First-principles data

antimonselite (Sb2Se3), As substitutional on Sb, on the 4c site with 5 Se neighbours at a mean 2.84 Å
functional: hybrid DFT (HSE06)
remark: this charge state isn't settled
dNN(As–Se) at q = +2: 2.37 Å
displacement of As from the lattice site in charge state +2: 0.44 Å
dNN(As–Se) at q = 0: 2.38 Å
displacement of As from the lattice site in charge state 0: 0.27 Å
dNN(As–Se) at q = -2: 2.38 Å
displacement of As from the lattice site in charge state -2: 0.85 Å